Computed values

Task: estimate the LDA result for LiNaNbO6Ta (space group R3) (remark: doubtful: it includes the strain energy of another functional's geometry).
Answer: energy relative to the composition-weighted average of NaLiTa2O6 and NaLiNb2O6 in their R3 forms 0.920 meV/atom